We ran r²SCAN+rVV10 on ethanol adsorbed on native copper oxide modeled as Cu2O(100) with 5.6 bridging OH nm⁻² (1.43 nm² supercell) (remark: not checked against measurements) and found that its molecular adsorption energy (negative if bound) is -0.78 eV.